Co3 Mo1 Si5 in I4̄m2; GFN1-xTB (tight binding) (remark: without LO-TO splitting); top zone-centre optical mode 367 cm-1